DFT results

According to HSE06, C on O's site next to Y on Hf's site in HfO2 (space group Pca21) (in its lowest form at each charge) (remark: not checked against measurements) has a relaxation volume ΔV_rel of the 0 charge state of 9.9 Å³.

At the r2SCAN level, a pair made of F replacing O and Cl replacing O in sapphire (alumina) (in its lowest form at each charge) (remark: not checked against measurements) shows a relaxation volume ΔV_rel of the 0 charge state of 18.8 Å³, a strain derivative of the formation energy in charge state 0 under tensile biaxial strain in the (001) plane of -559 meV/%, a dE_f/dε for uniaxial stress ∥ [100] (ε > 0 in tension, q = 0, min. over orientations) of -264 meV/% and a highest slope of formation energy vs. tensile strain among defect orientations, uniaxial stress along [100], charge 0 of -129 meV/%.